1. Fe<sub>2</sub>Co<sub>5</sub> [R-3m, #166]: r2SCAN+rVV10 DOS within ~0.2 eV of E<sub>F</sub> 0.743 states/eV per atom, degree of spin polarisation around E<sub>F</sub> -65.45 %, maximum spin magnetic moment on a single atom 2.852 μB